Computed values

At the rev-vdW-DF2 level, layer of O adatoms on the Al-terminated (110) surface of Al3Ta (A = 1.4 nm²) (remark: the surface itself rearranges; lies above a mixture of thinner and denser layers in rev-vdW-DF2; may be far too high, as forms that rebuild the surface were set aside) shows a work function (17.2 per nm²) of 4.64 eV and a mean Bader charge per adsorbate (17.2 per nm²) of -1.64 e. According to r2SCAN on rescaled PBEsol geometries, a free-standing 0.85 nm diameter [110] nanowire of CoAl [Pm-3m] (20 atoms per repeat, as Al10Co10) (remark: this method missed its lab check on elements' work functions) has a work function of 4.29 eV. At the RPBE on rescaled r2SCAN geometries level, an isolated 1.81 nm thick (110) slab of MoSi2 [I4/mmm] (slab of 8 atomic layers, ordered O adlayer (5.6 atoms/nm²) on the top surface) (remark: this method missed its lab check on elements' work functions) shows a work function (mean of the top and bottom faces) of 4.27 eV. At the rev-vdW-DF2 level, acetylacetonate adsorbates on ruthenium (10-11) (0.93 nm² cell, acac: acetylacetonate) shows a work function (1.1 per nm²) of 4.27 eV, a mean Bader charge per adsorbate (1.1 per nm²) of -1.07 e, a work function (2.2 per nm²) of 3.68 eV, a mean Bader charge per adsorbate (2.2 per nm²) of -1.04 e, a work function (3.2 per nm²) of 3.07 eV and a mean Bader charge per adsorbate (3.2 per nm²) of -0.90 e. According to rev-vdW-DF2, C6H6-covered Si-terminated tetragonal WSi2(112) (A = 1.66 nm²) (remark: at best metastable in rev-vdW-DF2; a forced packing, past saturation) has a work function (4.8 per nm²) of 3.79 eV and a mean Bader charge per adsorbate (4.8 per nm²) of -1.22 e. According to rev-vdW-DF2, adsorbed CH3 on the (111) surface of iridium (A = 1.03 nm²) (remark: at best metastable in rev-vdW-DF2; a forced packing, past saturation) has a work function (13.6 per nm²) of 4.06 eV and a mean Bader charge per adsorbate (13.6 per nm²) of -0.14 e. At the DFT (r2SCAN) level, an unsupported Ø 1.52 nm nanowire with [100] axial orientation, made of Ta [Im-3m] (periodic cell containing 33 atoms) (remark: this method missed its lab check on elements' work functions) shows a work function of 4.08 eV. At the rev-vdW-DF2 level, RhAl(110) slab with Al/Rh termination and a CH3 adsorbate layer (A = 1.01 nm²) shows a work function (5.9 per nm²) of 4.50 eV, a mean Bader charge per adsorbate (5.9 per nm²) of -0.33 e, a work function (7.9 per nm²) of 4.65 eV, a mean Bader charge per adsorbate (7.9 per nm²) of -0.24 e, a work function (8.9 per nm²) of 4.30 eV and a mean Bader charge per adsorbate (8.9 per nm²) of -0.35 e. According to DFT (r2SCAN), an isolated 0.78 nm thick (111) slab of RuAl [Pm-3m] (ordered array of 6.5 chlorine adatoms per nm² on the upper face of 9 atomic layers ending in aluminum on both sides) (remark: this method missed its lab check on elements' work functions) has a work function (mean of the top and bottom faces) of 4.85 eV. At the RPBE on rescaled PBEsol geometries level, an unsupported Ø 1.01 nm nanowire with [100] axial orientation, made of Pt [Fm-3m] (periodic cell containing 21 atoms) (remark: this method missed its lab check on elements' work functions) shows a work function of 5.13 eV. According to rev-vdW-DF2, a layer of adsorbed CO on Si-terminated HfSi(210) (lattice parameters b < c < a) (A = 1.07 nm²) has a work function (7.5 per nm²) of 5.46 eV, a mean Bader charge per adsorbate (7.5 per nm²) of -0.31 e, a work function (9.4 per nm²) of 5.68 eV, a mean Bader charge per adsorbate (9.4 per nm²) of -0.32 e, a work function (11.2 per nm²) of 5.90 eV and a mean Bader charge per adsorbate (11.2 per nm²) of -0.34 e. At the rev-vdW-DF2 level, a MeCp adlayer on the Rh(211) surface (A = 1.07 nm²) shows a work function (0.9 per nm²) of 4.40 eV, a mean Bader charge per adsorbate (0.9 per nm²) of -0.12 e, a work function (1.9 per nm²) of 3.94 eV, a mean Bader charge per adsorbate (1.9 per nm²) of -0.20 e, a work function (2.8 per nm²) of 3.68 eV and a mean Bader charge per adsorbate (2.8 per nm²) of -0.24 e. According to rev-vdW-DF2, Si-terminated C49-TiSi2(021) (lattice parameters a < c < b) covered with atomic iodine (A = 1.36 nm²) has a work function (2.9 per nm²) of 4.38 eV, a mean Bader charge per adsorbate (2.9 per nm²) of -0.43 e, a work function (3.7 per nm²) of 4.66 eV, a mean Bader charge per adsorbate (3.7 per nm²) of -0.42 e, a work function (5.9 per nm²) of 4.89 eV and a mean Bader charge per adsorbate (5.9 per nm²) of -0.40 e. According to RPBE//r2SCAN+rVV10, initially bare CoSi2(111), ending in a Si-Co-Si trilayer, after adsorbing 16.4 H per nm² (cell area 1.10 nm²) has a work function of 4.48 eV and a change in work function from the unmodified surface of -0.57 eV. According to rev-vdW-DF2, an adlayer of atomic I on Si-terminated PtSi(011) (axes b < a < c) (1.58 nm² cell) (remark: lies above a mixture of thinner and denser layers in rev-vdW-DF2) has a work function (8.9 per nm²) of 4.82 eV and a mean Bader charge per adsorbate (8.9 per nm²) of -0.21 e. According to r2SCAN+rVV10, a single Pt adatom on freestanding graphene with one C vacancy, lattice expanded 6% in both in-plane directions (adatom at its adsorption site, supercell with 71 sheet atoms) has a work function (on the atom's side) of 4.51 eV. According to r2SCAN+rVV10, aluminum (110) surface, bare before adsorption, with 2.2 × 10¹⁴ Br atoms/cm² adsorbed (cell area 0.90 nm²) (remark: this method missed its lab check on level shifts) has a work function of 5.05 eV and a change in work function from the unmodified surface of 0.88 eV. At the rev-vdW-DF2//r2SCAN+rVV10 level, copper (111) surface, bare before adsorption, with 4.6 × 10¹⁴ O atoms/cm² adsorbed (cell area 0.66 nm²) (remark: r2SCAN+rVV10 missed its lab check on level shifts) shows a work function of 5.89 eV and a change in work function from the unmodified surface of 0.83 eV. At the DFT (r2SCAN) level, a free-standing 2.28 nm thick (001) film of TaP [I41md] (16 atomic layers, unlike faces with the top one Ta-terminated) (remark: this method missed its lab check on elements' work functions; magnetic here, unlike the bulk, perhaps spuriously) shows a work function (mean of the top and bottom faces) of 4.76 eV. According to r2SCAN+rVV10, a full inhibitor layer of hexanethiol (bound by HexSH → C6H13S* + ½ H2) on clean W(110) surface (1.48 nm² surface unit cell, packing density 6.1 molecules/nm²) has a work function of 2.50 eV. According to rev-vdW-DF2, an adlayer of atomic Ni on Ni/Si-terminated NiSi(111) (1.16 nm² cell) (remark: the surface itself rearranges; at best metastable in rev-vdW-DF2; may be far too high, as forms that rebuild the surface were set aside) has a work function (18.1 per nm²) of 5.00 eV, a mean Bader charge per adsorbate (18.1 per nm²) of -0.28 e, a work function (23.3 per nm²) of 4.80 eV and a mean Bader charge per adsorbate (23.3 per nm²) of -0.22 e. At the PBEsol on rescaled r2SCAN geometries level, an isolated 0.61 nm thick (111) slab of TiN [Fm-3m] (5-layer slab, Ti-terminated on both sides) (remark: this method missed its lab check on elements' work functions) shows a work function of 4.56 eV. At the rev-vdW-DF2 level, γ-TiAl(110) (Al-terminated) with an atomic F adlayer (A = 1.37 nm²) (remark: the surface itself rearranges; may be far too high, as forms that rebuild the surface were set aside) shows a work function (23.4 per nm²) of 5.15 eV and a mean Bader charge per adsorbate (23.4 per nm²) of -0.89 e. At the PBEsol on rescaled r2SCAN geometries level, an isolated 3.1 nm thick (111) slab of Au [Fm-3m] (thickness of 13 atomic planes) (remark: this method missed its lab check on elements' work functions) shows a work function of 5.32 eV. At the DFT (r2SCAN) level, an isolated 1.21 nm thick (110) slab of NiAl [Pm-3m] (slab of 6 atomic layers, ordered N adlayer (8.6 atoms/nm²) on the top surface) (remark: this method missed its lab check on elements' work functions; the adsorbed layer is unstable against desorbing as molecules) shows a work function (mean of the top and bottom faces) of 5.36 eV. At the PBEsol on rescaled r2SCAN geometries level, a free-standing 1.15 nm thick (100) film of ZrN [Fm-3m] (5 atomic layers) (remark: this method missed its lab check on elements' work functions) shows a work function of 2.39 eV. According to rev-vdW-DF2, adsorbed BH on the (321) surface of molybdenum (A = 1.11 nm²) has a work function (16.2 per nm²) of 4.54 eV, a mean Bader charge per adsorbate (16.2 per nm²) of -0.38 e, a work function (21.6 per nm²) of 4.65 eV, a mean Bader charge per adsorbate (21.6 per nm²) of -0.30 e, a work function (22.5 per nm²) of 4.72 eV and a mean Bader charge per adsorbate (22.5 per nm²) of -0.28 e. According to r2SCAN+rVV10, a coherent epitaxial Cu film on Rh(100) (film thickness 1 ML) has a work function of 4.49 eV, a shortest distance from the first layer to substrate Rh of 2.57 Å, a Bader charge per atom of the first layer of 0.10 e, a magnitude of the top layer's Hirshfeld spin moment per atom of 0.00 μB and a top layer's d-band centre relative to the Fermi level of -2.13 eV. According to r2SCAN+rVV10, an epitaxial Mo film lattice-matched in plane to the bare TiN(100) substrate (film thickness 1 ML) has a work function of 4.35 eV, a shortest distance from the first layer to substrate N of 2.01 Å, a Bader charge per atom of the first layer of 0.06 e, a magnitude of the top layer's Hirshfeld spin moment per atom of 0.30 μB and a top layer's d-band centre relative to the Fermi level of -0.11 eV. At the r2SCAN+rVV10 level, a coherent epitaxial Au film on W(100) (film thickness 1 ML) (remark: the slab's magnetism may be an artefact) shows a work function of 5.07 eV, a shortest distance from the first layer to substrate W of 2.83 Å, a Bader charge per atom of the first layer of -0.52 e, a magnitude of the top layer's Hirshfeld spin moment per atom of 0.00 μB and a top layer's d-band centre relative to the Fermi level of -4.11 eV. According to r2SCAN+rVV10, a single Ti adatom on freestanding graphene with a six-atom vacancy where one complete ring is removed (adatom at its adsorption site, supercell with 66 sheet atoms) has a work function (on the atom's side) of 4.94 eV. According to PBEsol on rescaled r2SCAN geometries, a free-standing 1.66 nm diameter [110] nanowire of NiSi2 [Fm-3m] (63 atoms per repeat, as Ni21Si42) (remark: this method missed its lab check on elements' work functions) has a work function of 4.72 eV.